Computed values

At the r2SCAN shifted to the HSE06 gap level, BaNiUS3 (space group Cmcm, no. 63) shows a theoretical absorption onset energy minus bandgap of 0.03 eV, a threshold energy for direct absorption of 10 per micrometer of 1.43 eV, a direct optical absorption coefficient α at λ = 589 nm of 23 per μm and an ideal solar cell efficiency for a 0.5 μm thick absorber with direct absorption only of 31.1 %.

According to r2SCAN, SrCaRh2Zn (space group Imm2, no. 44) has a density of states at the Fermi level of 0.39 per eV per atom.